At the r2SCAN meta-GGA level, Ti8Pd3Ag (P4/mmm) shows a shear modulus μ of 56.8 GPa, a modulus of elasticity in tension of 150 GPa, a Poisson ratio of 0.32, a crystal density of 6.89 g/cm^3, a bulk modulus of 141 GPa and a universal anisotropy of 1.7.
According to r2SCAN+U, LiTlNiF6 (P42nm) has an electron DOS effective mass of 0.67 m_e, an effective density of states in the conduction band at 300 K of 1.4e+19 per cm³, an energy offset of the next same-spin conduction band of 0.85 eV, a hole density-of-states effective mass of 37 m_e, a NV (300 K) of 5.7e+21 per cm³ and a valence-band separation Ev1 − Ev2 within the VBM spin channel of 0.00 eV.
At the r2SCAN+rVV10 level, Cs2Ag2Cl5 (P4/mmm) shows an ε2^inter(0.5 eV) of 4.0, an ε2^inter(0.75 eV) of 2.7, an ε2^inter(1 eV) of 0.45, an ε2^inter(1.25 eV) of 0.25, an ε2^inter(1.5 eV) of 0.47 and an ε2^inter(2 eV) of 0.86.
At the r2SCAN meta-GGA level, Na15Pb4 (I-43d) shows a Fermi-level DOS projected onto Pb 6s orbitals (per eV per Pb atom) of 0.004 and a Fermi-level DOS projected onto Pb 6p orbitals (per eV per Pb atom) of 1.92.
At the r2SCAN+U level, HgFeF6 (P-1) shows a Fe spin moment magnitude (with SOC) of 3.32 μ_B.
According to r2SCAN meta-GGA, Pd3Te (I-4) has an average partial charge on palladium by Bader partitioning of -0.11 e and an average partial charge on tellurium by Bader partitioning of 0.33 e.
According to r2SCAN+rVV10, C14H20N2NiO8S2 (P-1) has a formation energy of -0.46 eV/atom.
According to r2SCAN meta-GGA, Rh2TiIn (Fm-3m) has a density of electronic states at εF of 0.84 per eV per atom.
At the r2SCAN meta-GGA level, Y2MgZn (P4/mmm) shows a real part of the dielectric function at 633 nm of -1.7 and an imaginary relative permittivity (2nk) at 633 nm of 19.
According to r2SCAN meta-GGA, Pt2Ge (P4/nmm) has an ωp of 3.33 eV, a root-mean-square Fermi velocity of 6.48 ×10⁵ m/s, a ρλ of 31.2 ×10⁻¹⁶ Ω m², a lowest free-carrier plasma energy of 2.66 eV, a max. plasma freq. of 3.62 eV and a ρλ along the most favorable axis of 26.1 ×10⁻¹⁶ Ω m².
According to r2SCAN shifted to the HSE06 gap, RaH2 (P6_3/mmc) has a no(589 nm) of 2.16 and a refractive index nc at 589 nm of 2.11.
At the r2SCAN meta-GGA level, YbYGe2O7 (C2) shows a formation energy of -2.73 eV/atom.
At the r2SCAN+rVV10 level, WMo3Te4S4 (P-6m2) shows a reflectance trough wavelength of 420 nm and a reflectance at the dip of 40 %.
At the r2SCAN meta-GGA level, Mn2Cr13S20 (P-1) shows a number of 3d electrons per manganese atom in filled states of 5.3, a centroid of the occupied Mn 3d PDOS (EF = 0) of -3.80 eV, a number of 3d electrons per chromium atom in filled states of 4.7, a centroid of the occupied Cr 3d PDOS (EF = 0) of -3.12 eV, a number of 3p electrons per sulfur atom in filled states of 4.7 and a centroid of the occupied S 3p PDOS (EF = 0) of -4.30 eV.
According to r2SCAN meta-GGA, PrPt2 (Fd-3m) has an elastic stiffness C11 of 241 GPa, an elastic stiffness C12 of 126 GPa and an elastic stiffness C44 of 82.8 GPa.
At the r2SCAN with spin–orbit coupling level, ordered K0.25Na0.75Cl (Cmmm) shows a valence-band spin-splitting energy of 0.00 meV, a valence-band linear Rashba/Dresselhaus spin-splitting coefficient of 0.00 eV Å, a conduction band spin-splitting energy of 0.00 meV and a k-linear conduction-band spin-splitting coefficient of 0.00 eV Å.